Crystal; Symmetry; expt.; Functional; Remark; Result
F2 Hg3 S2; I213, cubic; -; DFT (r2SCAN); -; calculated lowest direct bandgap 2.66 eV
4H-SiC sample with 10^17.55 aluminum impurity atoms per cubic centimeter, grown at an anion share of 0.8 and a temperature of 1500 °C; -; -; HSE06 defect energies in mass action; in holes, at the solubility limit; log₁₀(doping limit/cm⁻³) 18.04
Pt5Si2; C2/c; -; DFT (r2SCAN); -; V/N 15.1 Å³ per atom
B1 Ce1 Rh3; Pm-3m, cubic; -; DFT (r2SCAN); the magnetic order is undecided; "largest atom-resolved magnetic moment 0.30 Bohr magnetons; μ_0M_s 0.03 T; abs(P(E_F)) 87 %; energy of the lowest non-ferromagnetic order relative to the ferromagnetic state 3 meV per magnetic atom"
H2 Na1 O4 V1; Pbcn, orthorhombic; -; DFT (r2SCAN); -; "crystallographic density D_x 2.57 g/cm³; E_compound − E_competing phases 64 meV per atom; cohesive energy 4.61 eV atom⁻¹"
cesium enneachlorodithallate(III); P-3m1, trigonal; -; hybrid DFT (HSE06); -; calculated bandgap 1.86 eV
AlN: AlN with 1 Ge, 1 O and 1 H added, and 1 Al and 2 N removed, structure 28b643; -; -; PBEsol; -; ΔE vs. initial structure 0.28 eV
NaCl-type thorium monosulphide; -; formation enthalpy = -94.5 kcal/mol (single crystal, 298 K); r²SCAN+rVV10; -; formation energy from the elements -2.08 eV atom⁻¹